When the V_B defect in okayamalite (Ca2SiB2O7) is calculated with DFT-HSE06 (remark: further charges may be stable), the (+/3+) level relative to the valence band maximum is 0.22 eV, the (+/3+) level's depth below the conduction band minimum is 7.50 eV, the (0/+) level relative to the valence band maximum is 1.36 eV, the (0/+) level's depth below the conduction band minimum is 6.37 eV, the (-/0) level relative to the valence band maximum is 2.13 eV and the (-/0) level's depth below the conduction band minimum is 5.59 eV.
When the Li_Ca defect in dolomite (CaMg(CO3)2) is calculated with r²SCAN with HSE06 band edges (remark: further charges may be stable), the full width at half maximum of the emission band at 300 K for electron capture at charge 0 is 0.89 eV.
When the N_O defect in Cu1 Mg1 O4 V1 (Cmcm, No. 63) (8f site, fractional coordinates 0, 0.24, 0.53) is calculated with r²SCAN with HSE06 band edges (remark: further charges may be stable), the (-/0) level relative to the valence band maximum is 0.75 eV and the (-/0) level's depth below the conduction band minimum is 1.89 eV.
When the V_Sr defect in PbFCl-type SrClF is calculated with r²SCAN with HSE06 band edges, the unpaired-spin count for q = +2 is 0.00, the unpaired-spin count for q = +1 is 1, the unpaired-spin count for q = 0 is 0.00 and the unpaired-spin count for q = -2 is 0.00.